Computed values

AgIn2Ni (P-6m2) | optB86b-vdW | density of states within about 0.4 eV of the Fermi level 0.508 states/eV per atom
CoNiSi2 (Pmn21), 2 + 2 superlattice | GFN1-xTB (tight binding) | volume 13.0 Å³ per atom
Cu2MoNi3Pd2 (Pmm2), superlattice with 1/1 periodicity | PET-OMat-S (machine-learned potential) | volume 12.9 Å³ per atom
Mn2FeGa (P4/mmm) | hybrid DFT (HSE06) (remark: doubtful: it includes the strain energy of another functional's geometry) | energy of formation 0.28 eV per atom